DFT results

| compound | space group | functional | volume [Å³/atom] |
|---|---|---|---|
| Ge2BiSbTe5 | R3m | r2SCAN+rVV10 | 31.1 |
| C2 Nb1 V1 | R3m | DFT (PBEsol) | 12.4 |